First-principles data

| Compound | Case | Method | Remark | Result |
|---|---|---|---|---|
| Cu(111) (clean surface) | reaction 2 PC8H18O3* → PC8H18O2* + PC8H17O3* + HO* at a full inhibitor layer of octylphosphonic acid (bound by OctPO3H2 → PC8H18O3* + ½ H2; 5.4 per nm²), cell footprint 1.48 nm² | r2SCAN+rVV10 | other bonds change too | P–O separation at the saddle point for the bond that breaks 2.15 Å; lower bound for the imaginary normal-mode frequency of the first-order saddle point 149 cm-1; zero-point energy correction to the activation energy -0.07 eV |
| methyl-terminated amorphous SiO2 with residual OH (2.8 Si-CH3 and 1.4 OH per nm²), a model of SiOCH | H2 adsorbed on a full inhibitor layer of butyltrihydroxysilane (bound by Si(nBu)(OH)3 → SiC4H11O3* + H*; 2.8 per nm²), cell footprint 1.45 nm² | transition-state theory on r2SCAN+rVV10 | this method missed its lab check on layers' densities and losses; one patch of a glass that a learned potential made; the slab may have a lower form | Arrhenius activation energy for molecular desorption (250 °C) 0.01 eV; log10(A_des / s⁻¹) for molecular desorption at 250 °C 12.4; log10 k_des (k_des in s⁻¹) for desorption of the intact molecule at 150 °C 12.3; log10 k_des (k_des in s⁻¹) for desorption of the intact molecule at 250 °C 12.3; log10 k_des (k_des in s⁻¹) for desorption of the intact molecule at 350 °C 12.3; log10 k_des (k_des in s⁻¹) for desorption of the intact molecule at 450 °C 12.3 |
| clean (100)-oriented TiN surface | reaction RuO4 → RuO3* + O* at a full inhibitor layer of (dimethylamino)dimethyl(octyl)silane (bound by SiMe2(nOct)(NMe2) → SiC12H28N* + ½ H2; 1.1 per nm²), A = 1.78 nm², P = 10 Pa | transition-state theory on rev-vdW-DF2//r2SCAN+rVV10 | not checked against measurements; from a constrained structure, not a true saddle; other bonds change too; with estimated vibrations | log10 of net reaction events per site per second at 150 °C, disregarding competing reactions 4.3; log10 of net reaction events per site per second at 250 °C, disregarding competing reactions 4.3; log10 of net reaction events per site per second at 350 °C, disregarding competing reactions 4.2 |
| amorphous HfO2 with 6.7 OH per nm² | GeCl4 adsorbed, 1.19 nm² cell | HSE06-D3(BJ)//r2SCAN+rVV10 | not checked against measurements; one patch of a glass that a learned potential made | molecular adsorption energy (negative if bound) -1.44 eV |
| bare Ru(0001) | reaction [C4H9S]* + RuCpEt(CO)2 → [C4H9S]Ru(C5H5)Et(CO)* + CO (RuCpEt(CO)2 = dicarbonyl(cyclopentadienyl)(ethyl)ruthenium) at a full inhibitor layer of butanethiol (bound by BuSH → C4H9S* + ½ H2; 5.7 per nm²), less one molecule per cell,, 1.57 nm² cell, gas at 10 Pa | transition-state theory on optB88-vdW//r2SCAN+rVV10 | not checked against measurements; from a constrained structure, not a true saddle; the final products' energy is unknown; with estimated vibrations | log10 of net reaction events per site per second at 150 °C, disregarding competing reactions -27.1; log10 of net reaction events per site per second at 250 °C, disregarding competing reactions -22.5; log10 of net reaction events per site per second at 350 °C, disregarding competing reactions -19.3 |
| W(110) (clean surface) | reaction HfCp(OMe)3 → C8H13HfO3* + H* (by C-H scission; HfCp(OMe)3 = (cyclopentadienyl)trimethoxohafnium) at a full inhibitor layer of aniline (bound by aniline → C6H6N* + ½ H2; 2.7 per nm²), less one molecule per cell,, A = 1.48 nm², P = 10 Pa | transition-state theory on r2SCAN+rVV10 | not checked against measurements; from a constrained structure, not a true saddle; other bonds change too; with estimated vibrations | log10 of net reaction events per site per second at 150 °C, disregarding competing reactions 4.1; log10 of net reaction events per site per second at 250 °C, disregarding competing reactions 4.1; log10 of net reaction events per site per second at 350 °C, disregarding competing reactions 4.0 |
| Mo(110) with a (2×1) array of threefold-coordinated O adatoms at a coverage of 0.5 ML | reaction MoCl5 → MoCl4* + Cl* at a full inhibitor layer of (dimethylamino)trimethylsilane (bound by SiMe3(NMe2) → SiC3H9* + C2H6N*; 1.1 per nm²), A = 1.82 nm², P = 10 Pa | transition-state theory on r2SCAN+rVV10 | not checked against measurements; an upper limit; the inhibitors move aside, over an unknown barrier; with estimated vibrations | base-10 logarithm of the reactive sticking coefficient, 400 °C 0.0 |
| amorphous MoO3 with 4.1 × 10¹⁴ OH/cm² (model of Mo native oxide) | reaction Ru(cymene)(chd) → Ru(cymene)* + chd (Ru(cymene)(chd) = (1,3-cyclohexadiene)(p-cymene)ruthenium), cell footprint 1.46 nm² | HSE06-D3(BJ)//r2SCAN+rVV10 | r2SCAN+rVV10 missed its lab check on barriers; a lower path may exist; from a constrained structure, not a true saddle; its electronic state is in doubt; one patch of a glass that a learned potential made | activation energy from the adsorbed state 1.90 eV; transition-state energy referenced to the reactants at infinite separation 0.10 eV |